r²SCAN run on Li2Ag2Au2InAl (space group P-4m2) finished: mean net atomic charge of Li from Bader analysis = 0.86 e, mean net atomic charge of Ag from Bader analysis = -0.49 e, mean net atomic charge of Au from Bader analysis = -1.39 e, mean net atomic charge of In from Bader analysis = 0.40 e, mean net atomic charge of Al from Bader analysis = 1.64 e